DFT results

PBEsol gives ScLiGa2 in R-3m, No. 166 an average DOS within approximately ±0.2 eV of the Fermi level of 0.348 states/eV per atom, an average band velocity magnitude at EF of 5.285 10⁵ m/s, a G_VRH of 41.73 GPa, a VRH Young's modulus of 103.1 GPa, an elastic modulus C11 of 129.3 GPa and an elastic modulus C12 of 15.84 GPa.
In experiments on Sr2SiO4 (phase not stated), the formation enthalpy is -2304.5 kJ/mol (298 K). HSE06 predicts that Sr2SiO4 in I4/mmm, No. 139 has a formation energy of -2.9 eV per atom.
In the lab, WO3 (P21/c) shows a band gap of 2.8 eV (approximate). HSE06 predicts that WO3 in Pbcm, No. 57 has a theoretical energy band gap of 2.7 eV.
PBEsol+DMFT gives FeSi in Pm-3m a largest paramagnetic-state d-shell local moment at long times of 0.117 μB, a largest instantaneous d-shell magnetic moment of 1.552 μB and a quasiparticle mass enhancement of 1.295.
r²SCAN predicts that PbCdSSe in P3m1 (on the lattice of PbHgSSe) has an average nearest-neighbor distance of 2.637 Å and an average Cd-site bond length (4 nearest neighbors) of 2.649 Å.
r²SCAN predicts that Fr5CuO2Te in P4/mmm, No. 123 (-3% biaxial strain parallel to (110), zero out-of-plane strain) has a lowest optical phonon frequency at Γ (imaginary shown as negative) of 26.02 1/cm.
PBEsol predicts that MgHgTe2 in P3m1, No. 156 (remark: doubtful: the gap is so narrow that the bands may be inverted) has an electron effective mass of 0.04 m_e.
PBEsol gives BeHgMgTe3 in Imm2, No. 44 an electron effective mass of 0.11 m_e.
PBEsol gives AlGa2P2Sb in Cm, No. 8 (-1% equibiaxial strain in (100)) (remark: doubtful) an average electronic part of the relative permittivity of 11.70 and a polarization-averaged long-wavelength refractive index of 3.420.
GFN1-xTB (tight binding) gives In4P2AsSb in I-4, No. 82 a bulk modulus B0 of 59 GPa.
r²SCAN gives SrSe2 in C2/c, No. 15 a mean atomic volume of 29 A^3/atom.
r2SCAN-L gives RuTiAl in I4mm, No. 107 an average DOS within approximately ±0.4 eV of the Fermi level of 0.643 states/eV per atom, a DOS spin polarization near EF of 13.75 %, a maximum atom-resolved spin moment of 0.566 μB and an enthalpy of mixing ΔH_mix from the I4/mmm end members RuAl2 and RuTi2 of -45.55 meV atom⁻¹.